Calculated properties

Compound & Symmetry & Theory & Remark & Result & expt. \\
\hline
SrMg2Bi2 & I4/mmm, #139 & r²SCAN+rVV10 & - & electron effective mass 0.31 m₀ & - \\
rhombohedral perovskite potassium niobate & - & r²SCAN shifted to the HSE06 gap & - & static refractive index n(0) 2.14; ε_inf 4.59; real part of the complex refractive index at 589 nm 2.22; long-wavelength Δn 0.086; birefringence Δn at 589 nm 0.098; Abbe value 22 & KNbO3 (Amm2): refractive index = 2.3, electronic permittivity = 4.69; KNbO3 (orthorhombic, Amm2): size of the birefringence = 0.1789 (single crystal, at 532 nm) \\
NaTbF4 & I41/amd, #141 & HSE06 & 4f levels left out & calculated direct gap Eg^dir 9.22 eV & - \\
ZnMnGa4S8 & C2, #5 & r2SCAN & - & net spin moment 0.00 μB/atom & - \\